compound & case & method & remark & ⟨ICOHP⟩ of I–Si bonds, added I bound to 1 Si [eV] & average I–Si ICOBI of added I atoms coordinated to 1 Si \\
\hline
I/Si(100), coverage 13.5 I nm⁻², adsorbed on the clean p(2×2) buckled-dimer reconstruction & surface area of 1.18 nm² per cell & r2SCAN+rVV10 & a rebuilt layer, which a real surface needn't reach; from a provisional projection & -5.10 & 0.89 \\